NH3-aided B-O hydrolysis step in the aqueous etching of borosilicate glass (cluster model BF2-OSi(OH)3), 3 extra explicit H2O, [etchant] = 1 M, associative pathway
functional: LC-ωPBE-D3(BJ)/SMD//B3LYP-D4
remark: this method missed its lab check; no saddle was found, so a constrained structure stands in for it; in ωB97M-V/SMD it lies below a neighboring minimum, so is no barrier from that side
Gibbs activation energy ΔG‡ of TS1 measured from the separate reactants (2 H transfers with formation of the B-O bond, 25 °C): 4.7 kJ/mol

Si-Cl bond breaking on halogen-etched silicon with H2O as the attacking species (Si(SiH3)3-Cl cluster, aq.), microsolvated by 2 additional waters, in pure water, associative channel
functional: LC-ωPBE-D3(BJ)/SMD//B3LYP-D4
remark: this method missed its lab check; no saddle was found, so a constrained structure stands in for it
ΔG of TS1 for Si-O bond formation at 25 °C with respect to the separate reactants: 25.3 kJ/mol

NH2O⁻ attack in aqueous solution that breaks the Si–Si bond of SiF2-Si on a (100)-type edge of a ten-atom silicon cage passivated with hydrogen, 3 extra explicit H2O, [etchant] = 1 M, associative pathway
functional: LC-ωPBE-D3(BJ)/SMD//B3LYP-D4
remark: this method missed its lab check; no saddle was found, so a constrained structure stands in for it
ΔG of TS1 for Si-O bond formation at 25 °C with respect to the separate reactants: 29.7 kJ/mol
Gibbs energy of the fourth transition state relative to the separated reactants (Si-Si breaks, 25 °C): -14.6 kJ/mol

the aqueous cleavage of the Si-Si bond of SiH2(SiH3)-SiH3 (a cluster model of silicon) by OH⁻, 1 further explicit water, etchant at 1 mol/L, associative path
functional: ωB97M-V/SMD//B3LYP-D4
remark: this method missed its lab check; the vibrations don't confirm a saddle; with so few waters the separated reactants lie too high, so the etchant seems too reactive
ΔG of TS1 for Si-O bond formation at 25 °C with respect to the separate reactants: 32.7 kJ/mol

HCl attack on an Al(OH)2(H2O)-OAl(OH)2(H2O) cluster representing Al2O3 with Al–O bond rupture in aqueous medium, with 3 extra waters treated explicitly, 1 mol L⁻¹ preassembled etchant, metal first coordinates the incoming group
functional: LC-ωPBE-D3(BJ)/SMD//B3LYP-D4
remark: this method missed its lab check; includes the metal's uptake of water; the metal may hold too few waters; forms with a further bridge, which can be much lower, were left out
ΔG‡(TS1) vs. separated reactants (Al–Cl formation + H transfer, 25 °C): -31.6 kJ/mol
ΔG of the intermediate vs. separated reactants (bond intact, new ligand other than H2O on the metal, 25 °C): -43.4 kJ/mol
G_rel of the product complex (25 °C, reference: infinitely separated reactants): -24.8 kJ/mol

the aqueous cleavage of the Al-N bond of Al(OH)2(H2O)-NHAl(OH)2(H2O) (a cluster model of AlN) by H2PO4⁻, 3 further explicit waters, etchant at 1 mol/L, a path on which the metal first binds the new group
functional: PBE0-D3(BJ)/SMD//B3LYP-D4
remark: this method missed its lab check; includes the metal's uptake of water; the metal may hold too few waters; forms with a further bridge, which can be much lower, were left out
ΔG of TS1 for Al-O bond formation at 25 °C with respect to the separate reactants: 1.3 kJ/mol

Ge–O bond cleavage in Ge(SiH3)3-OH (a cluster model of SiGe) by HF together with H3O⁺ in aqueous solution, microsolvated by 3 additional H2O, c(preassociated etchant) = 1 mol/L, associative path
functional: PBE0-D3(BJ)/SMD//B3LYP-D4
remark: this method missed its lab check; no saddle was found, so a constrained structure stands in for it
ΔG‡(TS1) vs. separated reactants (Ge–F formation + H transfer, 25 °C): 36.9 kJ/mol